Calculated properties

cubic Mn6Ni8Au8Si7 (space group Fm-3m, cubic)
functional: GGA-PBE
heat of formation: -0.12 eV/atom

monoclinic Ge5Si9 (space group Cm, monoclinic)
functional: GGA-PBE
heat of formation: 0.02 eV/atom